PW6B95-D3(BJ)//ωB97X-D3(BJ) gives the reactant complex of the gas-phase ligand exchange MoH2Cp2 + AlCl3 → MoHCp2Cl + AlHCl2 (singlet) (remark: not checked against measurements) an enthalpy change from the free reactants at 298 K of -151.8 kJ/mol.
PBE0-D3(BJ)//ωB97X-D3(BJ) predicts that a reaction intermediate of NbCl₅ + Al(C₂H₅)₃ → Nb(C₂H₅)Cl₄ + Al(C₂H₅)₂Cl (ligand exchange, gas phase) (singlet, with both the old and the new bonds) (remark: not checked against measurements) has an enthalpy change from the free reactants at 298 K of -85.1 kJ/mol.
r2SCAN-D4//ωB97X-D3(BJ) gives the pre-reaction adduct of MoOCl₄ with the OSiH₂OSiH₂OSiH₂ ring en route to MoO(OSiH₂OSiH₂OSiH₂Cl)Cl₃ in the gas phase (singlet; second reactant: a molecular model of a siloxane ring of three Si; surface modeled: silica) (remark: not checked against measurements) an enthalpy change from the free reactants at 298 K of -31.6 kJ/mol.
PBE0-D3(BJ)//ωB97X-D3(BJ) gives the reactant complex of the gas-phase reaction Si(CH3)3(N(CH3)2) + cyclo[OSiH2OSiH2OSiH2OSiH2] → Si(CH3)3(OSiH2OSiH2OSiH2OSiH2N(CH3)2) (singlet; second reactant: a molecular model of a siloxane ring of four Si; surface modeled: silica) (remark: not checked against measurements) an enthalpy change from the free reactants at 298 K of -20.0 kJ/mol.
r2SCAN-D4//ωB97X-D3(BJ) predicts that the reactant complex of the gas-phase reaction Hf(CH3O)3Cp + Si(O)(OSiH3)2 → Hf(OSi(OCH3)(OSiH3)2)(CH3O)2Cp (singlet; second reactant: a molecular model of a silanone, which is an Si=O; surface modeled: silica) (remark: not checked against measurements) has an enthalpy change from the free reactants at 298 K of -200.8 kJ/mol.
r2SCAN-D4//ωB97X-D3(BJ) gives the reactant complex of the gas-phase insertion AlH(CH3)2 + SiH2 → Al(SiH3)(CH3)2 (singlet) (remark: not checked against measurements) an enthalpy change from the free reactants at 298 K of -161.0 kJ/mol.
r2SCAN-D4//ωB97X-D3(BJ) gives the Ir(CH₃)Cl₂···Al(CH₃)₂Cl product complex formed by gas-phase ligand exchange between IrCl₃ and Al(CH₃)₃ (triplet) (remark: not checked against measurements; strong spin-orbit coupling is left out) an enthalpy change from the free reactants at 298 K of -271.5 kJ/mol.
PBE0-D3(BJ)//ωB97X-D3(BJ) predicts that the reactant complex of the gas-phase ligand exchange AlCl3 + SiH2I2 → AlCl2I + SiH2ClI (singlet) (remark: not checked against measurements) has an enthalpy change from the free reactants at 298 K of -50.3 kJ/mol.
r2SCAN-D4//ωB97X-D3(BJ) gives the reactant complex of the gas-phase protolysis NbF5 + HCOOH → Nb(HCOO)F4 + HF (singlet) (remark: not checked against measurements) an enthalpy change from the free reactants at 298 K of -97.4 kJ/mol.
PW6B95-D3(BJ)//ωB97X-D3(BJ) predicts that the pre-reaction adduct of HN(CH₃)₂ with the OSiH₂OSiH₂OSiH₂ ring en route to CH₃N(CH₃)SiH₂OSiH₂OSiH₂OH in the gas phase (singlet; second reactant: a molecular model of a siloxane ring of three Si; surface modeled: silica) (remark: not checked against measurements) has an enthalpy change from the free reactants at 298 K of -30.7 kJ/mol.
ωB97M-V//ωB97X-D3(BJ) predicts that the product complex of the gas-phase protolysis CoCp2 + CH3OH → Co(CH3O)Cp + CpH (doublet) (remark: not checked against measurements) has an enthalpy change from the free reactants at 298 K of 53.4 kJ/mol.
PW6B95-D3(BJ)//ωB97X-D3(BJ) predicts that an intermediate of the gas-phase silylation Ru(EtCp)2 + SiH4 → Ru(EtCp)(SiH3) + EtCpH (singlet, whose only reacting bonds are the old Ru-C and the new Ru-Si; EtCpH: 1-ethylcyclopentadiene) (remark: not checked against measurements) has an enthalpy change from the free reactants at 298 K of 114.6 kJ/mol.
PBE0-D3(BJ)//ωB97X-D3(BJ) predicts that the reactant complex of the gas-phase abstraction Rh(cod)Cp + CH3 → Rh(cyclo[CH2CH2CHCHCH2CHCHCH])Cp + CH4 (doublet; cod: 1,5-cyclooctadiene) (remark: not checked against measurements) has an enthalpy change from the free reactants at 298 K of -6.5 kJ/mol.
PBE0-D3(BJ)//ωB97X-D3(BJ) gives the pre-reaction complex of the gas-phase silylation ScBr₃ + SiH₄ → Sc(SiH₃)Br₂ + HBr (singlet) (remark: not checked against measurements) an enthalpy change from the free reactants at 298 K of -43.0 kJ/mol.
r2SCAN-D4//ωB97X-D3(BJ) predicts that an intermediate of the gas-phase reaction Si(CH3)3(N(CH3)2) + Si(NH2)4 → Si(CH3)3(NH2) + Si(NH2)3(N(CH3)2) (singlet, with both the old and the new bonds; second reactant: a molecular model of an amino group; surface modeled: silicon nitride) (remark: not checked against measurements) has an enthalpy change from the free reactants at 298 K of 99.7 kJ/mol.
r2SCAN-D4//ωB97X-D3(BJ) predicts that the reactant complex of the gas-phase ligand exchange MoO2F2 + SiH3N(CH3)2 → MoO2(N(CH3)2)F + SiH3F (singlet) (remark: not checked against measurements) has an enthalpy change from the free reactants at 298 K of -82.2 kJ/mol.